First-principles data

4H-CSi, pair made of an interstitial O atom and a substitutional Cl impurity at the C site, 4H polytype, charge +3, on the C site with 4 Si at 1.88 to 1.90 Å | DFT-r2SCAN (remark: such values missed their lab check) | initial-state shift in Si 2p core-electron binding energy (ΔCEBE) from its perfect-crystal value, for a single atom 1.9 Å from the defect center 1.95 eV | initial-state shift in C 1s core-electron binding energy (ΔCEBE) from its perfect-crystal value, for a single atom 2.1 Å from the defect center 2.16 eV | initial-state shift in Si 2p core-electron binding energy (ΔCEBE) from its perfect-crystal value, for a single atom 2.3 Å from the defect center 1.94 eV | initial-state shift in C 1s core-electron binding energy (ΔCEBE) from its perfect-crystal value, for a single atom 2.5 Å from the defect center 1.03 eV | initial-state shift in Si 2p core-electron binding energy (ΔCEBE) from its perfect-crystal value, for a single atom 2.6 Å from the defect center 1.18 eV | initial-state shift in Si 2p core-electron binding energy (ΔCEBE) from its perfect-crystal value, for a single atom 2.7 Å from the defect center 1.98 eV